{"compound": "zinc-blende CdTe", "space_group": "No. 216", "method": "GW (G₀W₀@PBE)", "calculated band gap [eV]": 1.43, "observed": "band gap = 1.45 eV (cubic)"}
{"compound": "Ru2Ge3", "space_group": "P-4c2", "method": "LDA", "calculated band gap [eV]": 0.34, "observed": "band gap = 0.34 eV (tetragonal high-temperature phase, high-temperature phase, gap derived from resistivity, resistivity vs temperature)"}